DFT results

| formula | space group | case | functional | result |
|---|---|---|---|---|
| P2Y3 | R-3m | - | GGA-PBEsol | K0 62 GPa |
| AsInNi5 | P4/mmm | - | SevenNet-0 (machine-learned potential) | heat of formation -0.17 eV/atom |
| CaMgSb | I4/mmm | -3% uniaxial strain along [001], other dimensions held | PET-OMat-S (machine-learned potential) | total energy per atom referenced to zero strain 7.327 meV atom⁻¹; uniaxial stress (tension positive) -2.995 GPa |
| Cu3Ta13 | Amm2 | - | TM | calculated band-gap energy 0.00 eV |
| Fe2Pt7 | Fmmm | - | r²SCAN | density of states N(E) averaged over approximately EF ± 0.2 eV 0.556 states/eV per atom; spin polarisation of the electronic states near the Fermi level -18.82 %; polycrystalline shear modulus in the Voigt-Reuss-Hill approximation 85.91 GPa; Young's modulus E in the Hill approximation 230.8 GPa; largest atomic spin magnetic moment 3.535 μ_B; νH 0.343 |
| In5PdY3 | P-62m | - | PET-MAD-S 1.6 (machine-learned potential) | lowest optical-branch frequency at the BZ center (negative for an imaginary mode) 66.93 cm^-1 |
| HfTaSiGe | P21/m | - | r²SCAN | heat of formation -0.49 eV/atom |
| Rb2AgTlF6 | C2/m | - | GGA-PBEsol | calculated band-gap energy 0.43 eV |